Calculated properties

crystal & symmetry & system & theory & remark & result \\
\hline
AlAs & F-43m & As PKA, T = 0 K, 144 atoms, CN = 4 (Al), initial velocity along [0.32 -0.48 1], 26° off the PKA→bonded neighbor vector, impact parameter b = 1.1 Å to Al 2.2 Å ahead & r2SCAN molecular dynamics & not checked against measurements & threshold displacement energy (for any lasting damage) 18.0 eV; threshold displacement energy (for a Frenkel pair, not necessarily of the struck atom) 18.0 eV \\
SiGe & F-43m & Si PKA, primary knock-on atom with 4 bonds to Ge, initial velocity along [1 1 0.17], 28° from head-on with a bonded neighbor, aimed 0.5 Å wide of the Si atom 3.9 Å ahead, 144-atom system at 0 K & r2SCAN molecular dynamics & not checked against measurements; may depend on the cell's size, as an interstitial ended nearer an image of its vacancy; may depend on what counts as a vacant site & threshold displacement energy (for a Frenkel pair, not necessarily of the struck atom) 37.4 eV \\
Sb2Te3 & - & recoiling Te atom, tetradymite structure, bonded to 3 Sb, 140-atom cell at 0 K, at r2SCAN+rVV10's lattice, kicked about 3° off the line of one of its bonds, away from that neighbour, 86° from pointing at a bonded neighbour, 122° from the c axis, on a line that passes 1.2 Å from the Te atom 3.7 Å ahead & r2SCAN molecular dynamics & not checked against measurements & threshold displacement energy (for any lasting damage) 11.4 eV; threshold displacement energy (for a Frenkel pair, not necessarily of the struck atom) 11.4 eV \\
WSe2 & - & Se PKA, 2H, PKA with 3 W neighbours, 150 atoms, T = 0 K, r2SCAN+rVV10 lattice, direction [-0.18 -0.82 1 0.12], 50° from the closest bond vector, passing 0.8 Å from the W atom 4.1 Å ahead & r2SCAN molecular dynamics & not checked against measurements & threshold displacement energy (for any lasting damage) 49.1 eV; threshold displacement energy (for a Frenkel pair, not necessarily of the struck atom) 49.1 eV \\